r2SCAN gives an O atom (bonded to 2 In and 2 Zn; 2.71 Å from the defect) at an O vacancy with one H 4.2 Å away (charge -1; as H on metal; the missing O was bonded to 2 In and 2 Zn; the metals nearest to the vacant site are In at 1.6 Å, Zn at 2.0 Å, Zn at 2.5 Å, In at 3.1 Å and Zn at 3.3 Å) in amorphous In-Zn oxide (In:Zn = 1:2) (remark: such values missed their lab check; a learned potential made the glass; it may ionize in a larger cell; metals trap two of the electrons, and in HSE06 such forms are almost never as stable as charge +1) a ¹⁷O NMR quadrupolar coupling parameter C_Q of -0.98 MHz and an electric-field-gradient (EFG) asymmetry η of 0.70.

RPBE//rev-vdW-DF2 gives SiH4 adsorbed on Si-terminated NiSi2(111) precovered with 13.0 Ni per nm² (1.15 nm² cell) (remark: the same calculation in rev-vdW-DF2 missed its lab check on clean surfaces) an E_ads (negative if bound) of -0.96 eV.

HSE06 on r2SCAN geometries gives diamond (Fd-3m) with 1.56% of the C atoms replaced by Ge (2.8×10²¹ cm⁻³) (neutral dopants in a periodic supercell, undoped r2SCAN lattice parameters, without SOC) (remark: not checked against measurements) a number of free carriers each dopant contributes to the host bands of 0.00 and a calculated band gap of the pristine host of 5.295 eV.

RPBE//rev-vdW-DF2 predicts that the reaction Cu(P(CH3)3)(Cp)* → Cu(P(CH3)3)* + (Cp)* on Al-terminated θ-CuAl2(001) precovered with 6.6 CH3 per nm² (1.83 nm² of surface per periodic cell) (remark: the saddle has no imaginary mode on a rigid slab; the surface itself rearranges; the layer rearranges into a higher form than its reference, and a lower one may exist) has an energy of the activated complex relative to the reactant in the gas phase of 2.66 eV.

PBEsol predicts that interstitial S at the 1/2⟨111⟩ edge dislocation in Ta (tantalum metal) [Im-3m, No. 229] (slip vector 1/2⟨111⟩ on (110), line sense along ⟨112⟩, one defect per 8.0 Å of dislocation length) has a S nearest-neighbour distance in bulk of 2.22 Å and a Löwdin charge of S in the bulk of 0.29 e.

RPBE//r2SCAN+rVV10 predicts that the etch step F(g) → F (on its neighbour Si), with the surface's Si-Si parted (the first reaction of F• near the Ge-Si back bond of (*Ge)(*Si)(*SiF)GeF) on Si0.5Ge0.5(100)-(2×1) surface, each dimer atom capped by one F (near the site: one Si atom starts bonded to Si at 2.34, Si at 2.37, Si at 2.37, Ge at 2.40 Å, 1.22 nm² cell) (remark: not checked against measurements; one random arrangement of the alloy) has a reaction energy from the separated reactants to the product of -3.04 eV.

RPBE//rev-vdW-DF2 predicts that cyclo[C(CH2CO)CHCHCHCH]_ads → cyclo[C(CH2C)CHCHCHCH]_ads + O_ads at the iridium (100) surface (remark: not checked against measurements) has a reaction energy with each species adsorbed separately of 0.07 eV.

r2SCAN+rVV10 predicts that non-polar orthorhombic (Pbcn) Hf0.75Zr0.25O2 with Ti on 3.12% of the cation sites (stress-free, one quasi-random Hf23Zr8TiO64 cell) has an effective coordination number of O of 2.9 and a mean bond length at O sites of 2.079 Å.

HSE06 on r2SCAN geometries gives the 72 In atoms in amorphous In2O3 (defect-free, quenched sample 6) (remark: such values missed their lab check, which had only other elements; a learned potential made the glass) an overall mean magnitude of the ¹¹⁵In NMR quadrupolar coupling C_Q of 201 MHz, a mean absolute ¹¹⁵In quadrupolar coupling constant C_Q over the 3 sites coordinated by 4 O atoms of 243 MHz, a mean absolute ¹¹⁵In quadrupolar coupling constant C_Q over the 25 sites coordinated by 5 O atoms of 217 MHz and a mean absolute ¹¹⁵In quadrupolar coupling constant C_Q over the 43 sites coordinated by 6 O atoms of 190 MHz.

r2SCAN gives the Al-N pair (Al on Rh's site and interstitial N) in Rh (metallic rhodium) [Fm-3m, No. 225] (separated by 4.27 Å, 1 host atom adjacent to both, 6 Rh around N, 108-site supercell) a nearest N–Rh separation of 2.00 Å.

ωB97X-D3(BJ) gives the gas-phase ligand exchange Sn(N(CH3)2)4 + Zn(C2H5)2 → Sn(N(CH3)2)3(C2H5) + Zn(N(CH3)2)(C2H5) a 298 K reaction entropy at 1 bar of 28.4 J/(mol K) and a change in zero-point energy on reaction of 0.4 kJ mol⁻¹.

r2SCAN+rVV10 predicts that the reaction AlI2* + F* + SiI4(g) → AlI3* + SiFI3(g) at a top Al atom (originally bonded to 5 F) on α-AlF3(11-20) slab (simulation cell with a 1.39 nm² cross-section parallel to the surface) (remark: not checked against measurements; a state may be metastable) has a ligand-uptake reaction energy of 0.73 eV.

r2SCAN+rVV10 gives the band of the O-H stretch of hydrogen-bonded OH bonded to Hf and Si (the lower in wavenumber of 2 such; one mode per cell) at the reacting site after the step O-H* + HfCl4 → O-HfCl3* + HCl on α-quartz SiO2(10-10) with 7.6 vicinal silanols per nm² (cell covering 1.3 square nanometres) (remark: such values missed their lab check in r2SCAN+rVV10; the product may have lower forms; rough for a hydrogen-bonded group) a Morse-estimated fundamental ν01 of 3120 cm^-1.

PBEsol on HSE06 geometries predicts that Pd_Sn in rutile stannic oxide (charge -1, spin 1/2, about C2h symmetry, nucleus: Pd with 6 O at 2.03 to 2.19 Å, part of the defect and with the most spin) (remark: transition-metal guests' couplings missed their lab check; the orbital term is left out, and may be large) has a b(¹⁰⁵Pd) [A∥ = a + 2b] of -33.2 MHz.

RPBE on r2SCAN geometries predicts that dissolved Ir in Pd2Si (dipalladium silicide) [P-62m, No. 189] (chemical-potential range limited by precipitation of the pure elements or by vacancies forming spontaneously, without other compounds as competing phases) (remark: not checked against measurements; this route is in doubt) has an activation energy for interstitial diffusion at equilibrium under Pd-rich conditions, referenced to the most stable site of 2.33 eV and an activation energy for interstitial diffusion at equilibrium under Si-rich conditions, referenced to the most stable site of 3.33 eV.

rev-vdW-DF2 predicts that N2H4 on Ru(10-15) precovered with C6H10 (2,3-dimethylbutadiene) at 1.2 per nm² (1.69 nm² cell, dmbd: 2,3-dimethylbutadiene) (remark: this method missed its lab check on clean surfaces) has an E_ads (negative if bound) of -1.87 eV.

LAK on r2SCAN geometries predicts that a Zn atom (bonded to 4 O; 2.27 Å from the defect) at an O vacancy (charge +2; the missing O was bonded to 5 Zn; nearest metals Zn at 2.3 Å, Zn at 2.3 Å, Zn at 2.4 Å, Zn at 2.6 Å and Zn at 2.7 Å) in amorphous Ga-Zn oxide (Ga:Zn = 1:5) (remark: such values missed their lab check; a learned potential made the glass; includes a lasting rearrangement of the glass; the sign means little, as η is near 1) has a ⁶⁷Zn NMR quadrupolar coupling parameter C_Q of 13.9 MHz.

rev-vdW-DF2 gives SiHCl2 adsorbed on the Cl-precovered (8.5 nm⁻²), Co/Si-terminated CoSi(100) surface (1.17 nm² of surface per periodic cell) (remark: the surface itself rearranges) a net atoms-in-molecules (AIM) charge of the adsorbate of 0.03 e.

ωB97M-V/SMD//B3LYP-D4 gives the second transition state in the aqueous oxidation of the Si-Si bond of Si(OH)3-SiH2SiH3 (a cluster model of silicon) by peracetic acid (3 further explicit waters, etchant at 1 mol/L, multistep oxidation; at this point: Si-O forms, Si-Si breaks and O-O breaks) a Wiberg bond order between the central Si and the leaving Si of 0.71, an IAO atomic charge at the Si centre of 1.58 e and an IAO charge on the leaving Si of 0.13 e.

r2SCAN+rVV10 gives the reaction Si-O + H2S → Si-SH + H-O of one molecule with one Si-O bond in amorphous La2Si2O7 (at one 1.58 Å bond picked for a low product, with the attacked Si bonded to 4 O, and the leaving O to 1 Si and 2 La at angles of 103° and 147° to the bond) (remark: a learned potential made the glass; other bonds change too; the molecule falls apart with no barrier; the attacked bond doesn't fully break) a change in zero-point energy on reaction (from the free molecule and the empty glass) of 0.14 eV.

PBEsol predicts that rutile TiO2 with 4 Sb for Ti and 1 Ti vacancy in 16 formula units (lowest arrangement found, stress-free, space group C2/m) (remark: not checked against measurements; the rutile cell can't hold a distortion that may lower it) has a lowest Γ-point optical phonon frequency (47-atom cell, no LO-TO splitting) of 30 cm^-1 and a highest optical phonon frequency at q = 0 (47-atom cell, no non-analytical correction) of 864 cm^-1.

optB88-vdW//rev-vdW-DF2 gives the reaction SiH3N(CH3)2* → N(CH3)2* + SiH3* on Si-terminated PtSi(011) (axes b < a < c) precovered with 3.8 CH2CHCH2 per nm² (1.58 nm² of surface per periodic cell) (remark: the same calculation in rev-vdW-DF2 missed its lab check on clean surfaces' barriers) an activation energy (Ea) relative to the adsorbed reactant state of 0.33 eV.

r2SCAN predicts that H interstitial in 1:1:1 (In:Ga:Mg) amorphous In-Ga-Mg oxide (charge -1, H coordinated by In at 1.80 Å and Mg at 2.03 Å, nearest-neighbour O of H at 2.57 Å) (remark: a learned potential made the glass; this method's wavenumbers just missed their lab check) has a highest H vibrational frequency in the harmonic approximation of 1528 cm^-1 and a net charge on H by Bader partitioning of -0.51 e.

r2SCAN predicts that the O interstitial at the SiO2/Si0.5Ge0.5(001) interface (Si0.5Ge0.5 strained to Si) (1.0 Å into the Si0.5Ge0.5 from interface 2, bonded to 2 Si at charge 0, Fermi level at the VBM of Si0.5Ge0.5, against O2 molecules) (remark: one site in one model; not converged with the cell's size; not checked against measurements) has a formation energy of the 0 charge state of -3.94 eV.

HSE06 predicts that a nearest-neighbor C_O–Y_Hf pair in monoclinic hafnium dioxide (charge 0, spin 1/2, on the O site with 3 Hf at a mean 2.08 Å, about C1 symmetry, nucleus: O with 1 C at 1.47 Å and 3 Hf at 2.22 Å, 1.47 Å from the atom with the most spin) has an a_iso(¹⁷O) of -9.29 MHz, a ¹⁷O anisotropic HFCC A_aniso (A∥ = A_iso + 2A_aniso) of -11.1 MHz, a ¹⁷O CQ of -7.43 MHz, an EFG asymmetry (Vxx − Vyy)/Vzz of 0.40, a spin-up minus spin-down electron count in the atom's Voronoi cell of 0.067 electrons and a spin-up minus spin-down s occupation in the atom's PAW sphere of 0.001 electrons.

r2SCAN on r2SCAN+rVV10 geometries predicts that a surface Ge atom (bonded to 3 Ge, and to N of the adsorbate; 0.6 Å below the adsorbate-free surface's top heavy atom; one of 2 alike) beside intact adsorbed Zr(NMe2)4 on bare Ge(100) in the p(2×2) buckled-dimer reconstruction (surface coverage 0.78 nm⁻²) has a ground-state Bader charge of Ge of 0.30 e and a Bader charge of Ge with the core hole (hole charge included) of 0.09 e.

LAK with a full core hole on r2SCAN geometries predicts that an O atom (neighbours Ga at 1.82 Å (which has 4 O), Ga at 1.84 Å (4 O), Zn at 2.00 Å (3 O)) in amorphous gallium zinc oxide with an atomic Ga:Zn ratio of 5:1 (quenched structure 6, no defects, broadening of 1 eV, energy axis shifted so the ZnO peak matches experiment) (remark: such values missed their lab check; a learned potential made the glass) has an O K-edge absorption onset at a cross section of 0.25 Mb of 532.92 eV, an O K-edge absorption centroid position in the 528–548 eV window of 538.53 eV, an energy position of peak 1 of 3 in the O K-edge X-ray absorption near-edge structure of 534.4 eV, an O K-edge photoabsorption peak location (no. 2 of 3) of 538.1 eV and an oxygen K-edge NEXAFS peak position (3rd peak out of 3) of 542.3 eV.

HISS gives interstitial hydrogen near the Si3N4/Si(111) heterointerface (0.1 Å from interface 2 in a-Si3N4, bonded to 1 N for q = +1 and to 1 Si for q = -1) (remark: one site in one model; shallow levels aren't counted) a stable charge state at the Si VBM of 1 e and a defect charge state with the Fermi level at the Si conduction band edge of -1 e.

ωB97M-V//ωB97X-D3(BJ) gives the gas-phase dissociative ionization e⁻ + PtMe3(NH2) → PtMe3⁺ + NH2 + 2 e⁻ (remark: not checked against measurements) a minimum energy thermochemically required for the reaction at 0 K of 9.12 eV.

HSE06 on r2SCAN geometries predicts that a Zn atom (bonded to 4 O at 1.93 to 2.10 Å) in amorphous Ga-Zn oxide (Ga:Zn = 2:1) (defect-free, quenched sample 7) (remark: such values missed their lab check; a learned potential made the glass) has a ⁶⁷Zn NMR quadrupolar coupling parameter C_Q of -20.0 MHz.

RPBE//rev-vdW-DF2 gives the formation of solid molybdenum from MoF5(g) and 5 Al(CH3)3(g) with release of 5 Al(CH3)2F(g) and 5/2 C2H6(g) (remark: this method missed its lab check, putting depositions too far uphill) an electronic reaction energy ΔEr of -7.60 eV, a Gibbs reaction energy at 200 °C, all gases at 1 bar each of -7.88 eV, a Gibbs reaction energy at 300 °C, all gases at 1 bar each of -7.98 eV and a Gibbs reaction energy at 400 °C, all gases at 1 bar each of -8.08 eV.

r2SCAN+rVV10 gives the Pt(111)/Pca2_1-Hf0.5Zr0.5O2(111)/Pt(111) junction in short circuit (6 cation planes thick, ordered alloy, fcc Pt strained to fit the film, abrupt single-domain model, polarization counted from cubic fluorite, polarized from bottom to top, with one O vacancy just under cation plane 6 from the bottom (by its place in the cubic fluorite), on a site that is fourfold in the bulk, one per 45 Å², neutral cell, planes counted from the interface that the polarization points away from) (remark: not checked against measurements; an electrode reconstructed) a polar cation–anion offset (out of plane, cation plane no. 1) of 0.10 Å, a polar cation–anion offset (out of plane, cation plane no. 2) of 0.14 Å, a polar cation–anion offset (out of plane, cation plane no. 3) of 0.14 Å, a polar cation–anion offset (out of plane, cation plane no. 4) of 0.13 Å, a polar cation–anion offset (out of plane, cation plane no. 5) of 0.12 Å and a polar cation–anion offset (out of plane, cation plane no. 6) of 0.45 Å.